First-principles data

Within DFT-PBE, MnTe in P63/mmc (+1.2% biaxial strain in the (0001) plane) (remark: doubtful: it relaxed to a cell whose proportions differ from the given one's by over 8%) is found to have a strain energy of 1.249 meV/atom and an average of the two in-plane principal stresses (tension taken as positive) of 0.809 GPa.
Within PET-OMat-S (machine-learned potential), Fe4LuTb in F-43m, no. 216 is found to have a volume per atom of 16 Å³ per atom.
CGePbSn in P3m1, no. 156 was studied in DFT-r2SCAN, where its volume per atom equals 23 Å³ per atom.
Within DFT-PBEsol, GaNbO4 in Pmc21 (+1.5% shear strain between [100] and [010]) is found to have an orientationally averaged effective hole mass (harmonic average) of 3.734 m_e, a strain energy of 0.360 meV/atom and a tangential stress of 0.522 GPa.